Calculated properties

triclinic CsMo3Te6 in P-1 (species: O2) was studied in r2SCAN+rVV10, where its energy given off on taking up O2 equals 5.91 eV per molecule and its mass that the first step takes up as O2 equals 2.0 %.
orthorhombic LaTa2O6 in Cmmm (species: O2) was studied in DFT-r2SCAN, where its energy given off on taking up O2 equals 8.79 eV per molecule and its mass that the first step takes up as O2 equals 1.3 %.
Within r2SCAN+rVV10, K2P2S6 in Immm is found to have an energy given off on taking up O2 of 5.64 eV per molecule and a mass that the first step takes up as O2 of 28.9 %.
monoclinic Ru3As4Te2 in P21/c was studied in r2SCAN+rVV10, where its energy given off on taking up O2 equals 3.54 eV per molecule and its mass that the first step takes up as O2 equals 9.3 %.
tetragonal HfZrNi4Si4 in P4/mmm (species: O2) was studied in DFT-r2SCAN, where its energy given off on taking up O2 equals 9.42 eV per molecule and its mass that the first step takes up as O2 equals 5.2 %.
Within r2SCAN+rVV10, monoclinic CsCd2Se3 in P21 (remark: the crystal is unstable) is found to have an energy given off on taking up O2 of 3.40 eV per molecule.